perturbation theory (r²SCAN) run on perovskite-type CdGeO3, temperature: 300, bands: hse06, carriers: electrons, doping: 19 finished: electronic dielectric constant supplied to AMSET = 4.6